Calculated properties

Within LDA, In3AlP2As2 (space group C2) is found to have a formation energy of -0.30 eV per atom.
PbGeSe2 (space group P4/nmm) was studied in HSE06, where its formation energy equals -0.33 eV per atom.
Within HSE06, In2Al2N3P (space group Pmm2) (remark: doubtful: it includes the strain energy of another functional's geometry) is found to have a formation energy of -0.42 eV per atom.
L21 TiPd2Sn was studied in WC, where its formation energy equals -0.64 eV per atom.
CoNi3Al2 (space group P2/m) was studied in MS-B86bl (remark: doubtful: it includes the strain energy of another functional's geometry), where its formation energy equals -0.46 eV per atom.
Ni2GeSb (space group P-6m2) was studied in BLYP, where its formation energy equals -0.15 eV per atom.
Within PET-OMAD-S (machine-learned potential), Cd4SnS3Se2 (space group Imm2) is found to have a formation energy of -0.50 eV per atom.
Within HSE06, TaNbAsP3 (space group Cm) is found to have a formation energy of -0.78 eV per atom.
CaOBr (space group C2/m) was studied in RPA@r2SCAN, where its formation energy equals -2.28 eV per atom.
CdHg2ZnTe3S (space group Pm) was studied in PBEsol, where its formation energy equals -0.27 eV per atom.
Sr2Mo4Si3GeC2 (space group I4mm) was studied in PBEsol, where its formation energy equals -0.33 eV per atom.
Ti3C (space group Cmmm) was studied in MACE-MPA-0 (machine-learned potential), where its formation energy equals -0.44 eV per atom.